r²SCAN gives Y3Mg3PtGa2 (P-62m) a NN Mg–Pt separation of 2.77 Å, a NN Mg–Ga separation of 2.84 Å and a NN Y–Pt separation of 3.00 Å.

r²SCAN gives tetragonal Sn2MgSc (P4/mmm, #123) a NN Mg–Sn separation of 3.13 Å and a NN Sc–Sn separation of 3.13 Å.

r²SCAN gives Mg6Ga5Sn (Immm) a NN Mg–Ga separation of 2.89 Å and a NN Mg–Sn separation of 3.05 Å.

r²SCAN predicts that orthorhombic RhMgSr (Pnma, #62) has a NN Mg–Rh separation of 2.71 Å and a NN Sr–Rh separation of 3.12 Å.

r²SCAN gives Sr4NiGa3 (Pmm2) a NN Ni–Ga separation of 2.39 Å, a first-neighbor distance r(Ga–Ga) of 2.59 Å, a NN Sr–Ni separation of 3.12 Å and a NN Sr–Ga separation of 3.21 Å.

r²SCAN+U gives tetragonal Ce2Ba3O5Cl2 (I4/mmm, #139) a NN Ce–O separation of 2.27 Å, a NN Ba–O separation of 2.78 Å and a NN Ce–Cl separation of 3.08 Å.

r²SCAN predicts that tetragonal CuTa4P (P4/mcc, #124) has a first-neighbor distance r(Cu–Cu) of 2.51 Å, a first-neighbor distance r(P–P) of 2.51 Å and a NN Ta–P separation of 2.59 Å.

r²SCAN+rVV10 predicts that monoclinic HgMgSe2 (P21/m, #11) has a NN Hg–Se separation of 2.51 Å and a NN Mg–Se separation of 2.68 Å.

r²SCAN predicts that hexagonal InPd2Ca (P63/mmc, #194) has a NN Pd–In separation of 2.74 Å and a NN Ca–Pd separation of 2.98 Å.

r²SCAN predicts that cubic NiMoHf2 (Fm-3m, #225) has a NN Hf–Mo separation of 2.80 Å and a NN Hf–Ni separation of 2.80 Å.

r²SCAN+U+rVV10 predicts that CsCrGe2Br8 (P-3) has a NN Ge–Br separation of 2.43 Å, a NN Cr–Br separation of 2.52 Å and a NN Cs–Br separation of 3.65 Å.

r²SCAN+rVV10 predicts that triclinic C17H14N4OS (P-1, #2) has a NN C–H separation of 1.08 Å, a NN C–O separation of 1.22 Å, a NN C–N separation of 1.29 Å, a first-neighbor distance r(C–C) of 1.38 Å and a NN C–S separation of 1.76 Å.